formula, symmetry, system, functional, remark, result
Si₂ON₂, Cmc2₁, "substitutional S on the O site, growth conditions chosen to minimise the dopant's formation energy, chemical potentials of -1.14 eV (S) and -4.66 eV (O) referenced to the elements", r2SCAN with HSE06 band edges + a polaron self-interaction correction, not converged with the cell's size; not checked against measurements, formation energy at the VBM for charge state +1 -0.19 eV
Mg-doped rocksalt ZnO with 50% of the cation sites substituted, -, "fully relaxed Zn₂₄Mg₂₄O₄₈ supercell, one special quasi-random structure", HSE06 on r2SCAN+rVV10 geometries, not checked against measurements, "E_VBM − E_VBM(wurtzite), aligned at the anions 0.60 eV; shift of the conduction band minimum from its wurtzite-phase value, referenced to the anions 0.80 eV"
amorphous InGaZnO₄ with a low mass density of 4.75 g cm⁻³, -, "Ga atom (bonded to 4 O; 3.21 Å from the defect) at interstitial H (charge +1; as a hydroxyl; nearest metals Ga at 2.4 Å, In at 2.6 Å, Zn at 2.8 Å, Ga at 3.2 Å and Zn at 3.3 Å)", r²SCAN, "not checked against measurements; a learned potential made the glass; without the cell's charged background, about 0.2 eV higher per unit of positive charge; with the core hole its sign may differ", initial-state gallium 1s core-electron binding energy minus its mean value in the film without defects 0.22 eV; initial-state Ga 1s core-level binding energy shift relative to the same atom in the defect-free structure 0.05 eV
otherwise H-terminated Si(001)-(2×1), -, "reaction SiH4(g) → SiH3* + H* (dissociative adsorption; SiH3 goes to the Ge atom and H to the Si atom) at the two atoms of one dimer (bare Si and bare Ge), slab model with a 2.36 nm² lateral cell", r2SCAN+rVV10, not checked against measurements, "E_ads of the unreacted molecule (negative = bound) -0.36 eV; energy of reaction, from isolated reactants to product -2.13 eV"
CH2CCHCCH2 adsorbed on Al/Rh-terminated RhAl(110), -, -, RPBE//rev-vdW-DF2, the same calculation in rev-vdW-DF2 missed its lab check, energy of formation from CH₄(g) and H₂(g) 7.20 eV
β-Si₃N₄(0001) with a mixed termination of 6.0 NH₂ nm⁻² and 6.0 NH nm⁻², -, "etch step (*N)HfF3 + H2O(g) → *NH + HfF3(OH)(g) (H2O breaking the last Hf-N back bond; once the site has reacted with 2 HF; Hf in place of the reacting Si atom; the site also has a dative bond to *NH2), simulation box with 1.50 nm² in-plane area", HSE06-D3(BJ)//r2SCAN+rVV10 with a ωB97M-V cluster correction, r2SCAN+rVV10 missed its lab check on barriers, barrier height ΔE‡ above the adsorbed pre-reaction complex 0.73 eV; TS energy relative to isolated reactants 0.27 eV; reverse barrier from the adsorbed products 1.09 eV; overall activation barrier including desorption (largest uphill energy difference from any state to a later one) 1.99 eV
clean α-Al₂O₃(0001), -, "F atom (bonded to C, and to Al of the surface) of intact adsorbed CHF3, adsorbed at a surface density of 0.73 × 10¹⁴ per cm²", r2SCAN+rVV10, -, bond length d(F-C) 1.46 Å; adsorbate–surface F–Al bond length 1.94 Å; z − z(top heavy atom of the adsorbate-free surface) 2.1 Å
amorphous Ga-Zn-O with Ga:Zn = 1:1, -, "Zn atom (neighbours O at 2.00, 2.13, 2.14 and 2.24 Å; nearest metal Zn at 2.81 Å; 1.55 Å from the defect) with the most spin in its sphere at an O vacancy (charge +1; the missing O was bonded to 1 Ga and 3 Zn; nearest metals Zn at 1.6 Å, Zn at 1.7 Å, Zn at 2.4 Å, Ga at 3.1 Å and Ga at 3.3 Å)", LAK on r2SCAN geometries, not checked against measurements; a learned potential made the glass; the isotropic part lacks core polarization; this form is never the stable one in HSE06, A_iso(⁶⁷Zn) 321 MHz; smallest-magnitude principal value of the ⁶⁷Zn hyperfine tensor 310 MHz; ⁶⁷Zn hyperfine principal value (intermediate in magnitude) 310 MHz; ⁶⁷Zn hyperfine coupling A_zz (largest-magnitude principal value) 343 MHz
clean GaP(001)-2×4 with mixed dimers, -, "reaction AsH3(g) → AsH2* + H* (dissociative adsorption; AsH2 goes to the Ga atom and H to the P atom) at the two atoms of one dimer (bare Ga and bare P), 2.36 nm² cell", r2SCAN+rVV10, not checked against measurements, "E_ads of the unreacted molecule (negative = bound) -0.56 eV; energy of reaction, from isolated reactants to product -1.14 eV"
"Si(100)-(2×1) slab fully H-capped at the dimers, one H per dimer atom", -, "etch step (*Si)Si(OH)3 + H2O(g) + NH3(g) → *SiH + NH3(g) + Si(OH)4(g) (H2O breaking the last Si-Si back bond, with NH3 as the proton's relay; once the site has reacted with 2 H2O), periodic surface cell, 1.18 nm² in area", HSE06-D3(BJ)//r2SCAN+rVV10, r2SCAN+rVV10 missed its lab check on barriers, "barrier height measured from the adsorbed state 0.66 eV; transition state energy with respect to the separated reactants -0.33 eV; reverse barrier from the adsorbed products 1.25 eV; maximum energy climb along the path through desorption, from any state to a later one 0.70 eV"
gaseous Ru(OSiH3)Cp(CO)2, -, -, ωB97X-D3(BJ), -, electric dipole moment 5.44 D
the reaction WO2Cl2* + Si* → WO2Cl* + SiCl* on W(110), -, -, optB88-vdW//rev-vdW-DF2, the same calculation in rev-vdW-DF2 missed its lab check; a pose with a barely broken bond is lower, transition-state energy relative to the separately adsorbed reactants 0.56 eV